Calculated properties

PBEsol predicts that CsH2SI in Pmma, #51 has a me* of 0.45 m₀. PBEsol gives PtCa2Se in R-3m, #166 a me* of 0.17 m₀. PBEsol+D3(BJ) gives MgBaTe2 in R3m, #160 a me* of 0.65 m₀. PBEsol predicts that Sc4GaN5 in Immm has a me* of 0.27 m₀.